Computed values

crystal	case	functional	result
lone Ti atom on a free-standing 1H-MoS2 sheet, one layer thick, with Re substituting for one Mo	transition-state structure for through-plane migration across the sheet	r2SCAN+rVV10	shortest Ti–Mo interatomic distance 2.87 Å; distortion energy of the sheet 6.78 eV
Ti-doped Σ19 (116)[1-10] symmetric tilt grain boundary of bcc Mo	substitutional (Mo replaced), solute loading 1.63 atoms per nm²	DFT-r2SCAN	minimum Ti–Mo separation 2.61 Å; QTAIM (Bader) atomic charge of the Ti solute 1.26 e; Δδn (normal expansion, relative to clean GB) -0.01 Å